Simulation summary

gallium monosulfide [R-3m], free-standing 2D crystal, layer count 2 | HSE06@PBE | electron affinity: 3.59 eV
Ga$_2$AlNAs$_2$ [I-4m2] | PET-MAD-S 1.6 (machine-learned potential) | volume: 18.5 Å³/atom
Ga$_2$AlSb$_3$(11-20) surface [P3m1], d$_{slab}$ = 8.8 Å | HSE06@PBE | ionization energy: 4.95 eV
PdNiGeSi [Pmn2$_1$] | PET-OMat-S (machine-learned potential) | formation energy: -0.38 eV/atom
RhCo(11-20) surface [R-3m], d$_{slab}$ = 4.0 Å | AM05 (remark: doubtful: it includes the strain energy of another functional's geometry) | surface energy: 2.83 J/m2
ordered Hf$_{0.5}$Zr$_{0.5}$O$_2$(010) surface [Pc], d$_{slab}$ = 5.3 Å | DFT-PBE | surface energy: 1.02 J/m2
Sn2SiGeO8 [I-4] | PBE+D3 (remark: doubtful: it includes the strain energy of another functional's geometry) | energy of mixing from SnGeO4 and SnSiO4 in the I41/a structure: 4.707 meV/atom
CoNi$_2$Si$_6$(100) surface [Immm], d$_{slab}$ = 7.6 Å | PW91 | work function: 4.81 eV
gold diantimonide [Pa-3] | DFT-PBE | density of states within about 0.4 eV of the Fermi level: 0.408 states/eV per atom
Nb3CN2 [Immm], (010) surface, 6.6 Å film | DFT-PBEsol | density of states within about 0.2 eV of the Fermi level: 0.610 states/eV per atom
CuIr$_3$ [Pm-3m] | PET-OMat-S (machine-learned potential) | bulk modulus: 256 GPa
CdHgTe2 [P3m1], (11-20) surface, 11.7 Å film | DFT-PBE | calculated smallest direct gap: 0.922 eV
CoPd(11-20) surface [P-6m2], d$_{slab}$ = 4.0 Å | DFT-PBEsol | density of states within about 0.2 eV of the Fermi level: 1.371 states/eV per atom | spin polarisation near the Fermi level: -77.54 % | largest spin moment on one atom: 2.013 μB
In$_3$Al$_3$P$_3$SbAs$_2$ [Pm] | DFT-r2SCAN | bulk modulus: 67 GPa
β-iron monoboride(001) surface, d$_{slab}$ = 7.9 Å | DFT-PBEsol | work function: 4.84 eV; vs measured: FeB (Pnma): work function 3.6 eV
TiGeSi(001) surface [P2/c], d$_{slab}$ = 8.6 Å | DFT-PBEsol | work function: 3.95 eV
MgCd$_2$C$_3$N$_6$(010) surface [C2/m], d$_{slab}$ = 10.3 Å | DFT-PBEsol | electron affinity: 2.71 eV
GaAl3N4 [P3m1], O substituting for N (site 2 of 4), under +3% of biaxial strain in the (0001) plane, 1 in 16 | DFT-PBEsol | lattice constant a: 3.224 Å | lattice constant c: 9.999 Å | mean distance from the doped site to its 4 nearest neighbours: 2.018 Å | change in volume per atom: 0.972 %
CuAg3Br4 [P-43m] | GFN1-xTB (tight binding) | hole mass (harmonic mean over directions): 2.564 m_e | shear modulus (Hill average): 6.48 GPa | Young's modulus (Hill average): 18.47 GPa | highest zone-centre vibration of the computed cell: 175.0 cm⁻¹ | energy of mixing from AgBr and CuBr in the F-43m structure: -13.45 meV/atom | Poisson's ratio (Hill average): 0.425
ordered InSe$_{0.5}$S$_{0.5}$ [R3m], free-standing 2D crystal, 1-layer | rVV10 | calculated band gap: 1.41 eV
InGaAlAs$_3$ [P3m1] | HSE06@PBE | calculated band gap: 0.90 eV
α-gallia | HSE03 | calculated band gap: 4.29 eV; vs measured: band gap 5.1 eV (α, corundum)
ordered Zr$_{0.5}$Ti$_{0.5}$O$_2$ [Pmma] | SevenNet-l3i5+D3(BJ) (machine-learned potential) | formation energy: -3.18 eV/atom; vs measured: ZrTiO4 (Pbcn): formation enthalpy -2024.1 kJ/mol, or -3.4964 eV/atom (298 K)
Mg$_2$CdZnO$_4$ [P4mm] | DFT-PBE | mean electron effective mass: 0.25 m_e